Within N12, CoAuSn4 [R-3m, no. 166] is found to have a density of states within about 0.2 eV of the Fermi energy of 0.453 states/eV per atom.
A (001)-oriented slab of MgV5Ru6 (about 13 Å thick ({110} on the underlying cubic axes)) was studied in r²SCAN, where its density of states within about 0.2 eV of the Fermi energy equals 0.815 states/eV per atom.
Within r²SCAN, a SrLaCo(001) slab [Cmcm, no. 63] (3.9 Å film) is found to have a density of states within about 0.2 eV of the Fermi energy of 0.933 states/eV per atom.
Within mBEEF, the (100) surface of Nb4Pt [Fmmm] (6.9 Å film) is found to have a density of states within about 0.2 eV of the Fermi energy of 1.344 states/eV per atom.
Within DFT-LDA, a Mg4GaSn5(110) slab [P4/mmm, no. 123] (9.4 Å film) (remark: doubtful) is found to have a density of states within about 0.2 eV of the Fermi energy of 0.327 states/eV per atom.
The (110) surface of ZrIrCoZn [F-43m] (8.7 Å film) was studied in r²SCAN, where its density of states within about 0.2 eV of the Fermi energy equals 0.618 states/eV per atom.
Within GGA-PBEsol, a (100)-oriented slab of SrFeCoSi2 (about 12 Å thick, with Ba for the outermost Sr) is found to have a density of states within about 0.2 eV of the Fermi energy of 0.691 states/eV per atom, a DOS spin polarization near EF of -16.29 % and a largest local spin magnetic moment μ_spin of 1.872 μB.
a MgHfZrZn(110) slab [P4mm, no. 99] (4.4 Å film) was studied in HSE, where its density of states within about 0.2 eV of the Fermi energy equals 0.950 states/eV per atom.